Simulation summary

| compound | space group | method | remark | energy relative to the CuPt type structure [meV/atom] |
|---|---|---|---|---|
| PtAu | P4/nmm | HISS | doubtful: it includes the strain energy of another functional's geometry | 5.78 |